Simulation summary

gas-phase reaction Ge(dmamp)2 + HF → GeF(dmamp) + Hdmamp, dmamp: 1-dimethylamino-2-methyl-2-propoxo
functional: r²SCAN-D4//PBE0-D3(BJ)
remark: not checked against measurements; the reactants first form a complex; the barrier from the reactants' complex may be much higher
single-step enthalpy barrier at 298 K from separated reactants: -10.7 kJ/mol

gaseous WO(NEtMe)4
functional: PBE0-D3(BJ)
r(W-O) between the central atom and the ligand: 1.707 angstrom
r(W-N) between the central atom and the ligand: 1.991 angstrom
IAO atomic charge at the W center: 1.70 e
central-atom W charge from Bader charge analysis: 2.76 e

gas-phase dissociative electron attachment e⁻ + ZnEtCl → ZnEt⁻ + Cl
functional: B2GP-PLYP-D3(BJ)//ωB97X-D3(BJ)
remark: not checked against measurements
thermodynamic threshold (T = 0 K): 3.85 eV

C at the Σ5 (210)[001] symmetric tilt grain boundary in fcc Ir, interstitial, 3.03 solute atoms per nm²
functional: r²SCAN
closest C-Ir approach: 2.04 angstrom
net atomic charge of the C solute from Bader analysis: -0.62 e
normal expansion relative to the clean grain boundary: 0.15 angstrom

InGaZnO<sub>4</sub> in the amorphous state, Zn atom (neighbours O at 1.93, 1.97, 2.01 and 2.10 Å; nearest metal Zn at 3.05 Å; 4.52 Å from the defect) at an O vacancy holding one H (charge 0; as H on metal; the missing O was bonded to 2 Ga and 1 Zn; nearest metals Ga at 1.9 Å, Zn at 2.5 Å, Ga at 2.9 Å, Ga at 3.0 Å and In at 3.6 Å)
functional: LAK on r²SCAN geometries
remark: a learned potential made the glass; this form is never the stable one in HSE06
local s spin magnetization inside the PAW sphere: 0.003 electrons
atomic p spin population (PAW sphere): 0.003 electrons
n<sub>d</sub>↑ − n<sub>d</sub>↓ in the atom's PAW sphere: 0.002 electrons

zincblende ZnTe, N–H defect pair (N<sub>Te</sub>–H<sub>i</sub>), charge 0, C3v symmetry, local vibrational mode: the 4th highest of 5
functional: r²SCAN
Δω<sub>harm</sub> (H→D at the defect): -9.7 1/cm
harmonic isotopic frequency ratio ω_H/ω<sub>D</sub> (D substituted for the H atom of the defect): 1.027
change in harmonic vibrational frequency on ¹⁵N labelling of the ¹⁴N atom of the defect: -9.9 1/cm

reaction W(N(CH3)2)* → W(CH3NCH2)* + H* on W(110)
functional: rev-vdW-DF2
remark: this method puts whole depositions too far uphill
reaction energy with each species adsorbed separately: -0.74 eV

Sn_Co defect at a site 4.0 Å under the (0001) surface of ferromagnetically ordered Co
functional: RPBE on rescaled rev-vdW-DF2 geometries
remark: the same calculation in rev-vdW-DF2 missed its lab check on pure metals
substitution energy (Sn taken from solid α-Sn, Co returned to ferromagnetic solid Co): 0.85 eV

wurtzite InN in P63mc, interstitial Cu
functional: r²SCAN
closest copper–nitrogen distance, charge state +1: 2.07 angstrom

phosphorus–technetium neutral-atom pair in isolation, lowest electronic state found, relative to the separate atoms
functional: scalar-relativistic ωB97M-V
remark: not checked against measurements
pair potential V(r) at r = 1.8 Å: -1.818 eV
pair potential V(r) at r = 2 Å: -2.843 eV

gaseous PtOCl, name: chlorooxoplatinum
functional: r²SCAN-D4//ωB97X-D3(BJ)
remark: not checked against measurements; a ground state's spin is unsure
vertical ionisation energy (VIE): 10.46 eV
adiabatic ionisation potential (AIP): 10.43 eV
EA_v: 2.84 eV
adiabatic electron affinity (AEA): 3.38 eV

isolated Rh atom on defective free-standing ML 1H-NbS<sub>2</sub> (one V_S, upper S sublayer), at its deepest site
functional: rev-vdW-DF2
atom height above the monolayer mid-plane: 1.05 angstrom
Bader partial charge of rhodium: -0.20 e
Hirshfeld-partitioned spin magnetization on Rh: 0.00 Bohr magnetons
total spin moment M<sub>tot</sub>: 0 Bohr magnetons
d<sub>min</sub>(Rh–S): 2.33 angstrom
d<sub>min</sub>(Rh–Nb): 2.49 angstrom